Computed values

unsupported 8-cation-layer (001) slab cleaved from ferroelectric o-HfO2 (Pca21), polar direction c, 26 Å² surface cell with 1 F⁻ attached to the positive face and 1 O exchanged for F on the negative face; PBEsol on r2SCAN+rVV10 geometries (remark: not checked against measurements; rough, as the bare film leaves this phase); energy change from the bare film (per pair of charges put on the faces, taking up HF and giving off H2O, negative if favorable): -1.048 eV
unsupported 6-cation-layer (001) slab cleaved from ferroelectric o-ZrO2 (Pca21), bulk P ∥ c, 1 H2O/face taken up in a 27 Å² cell, P+ and P− faces as cut; r2SCAN on r2SCAN+rVV10 geometries (remark: the same calculation in r2SCAN+rVV10 missed its lab check; the film left that phase as it relaxed, and what it became depends on the search; rough, as the bare film leaves this phase); energy change from the bare film (per H2O taken up, negative if favorable): -1.863 eV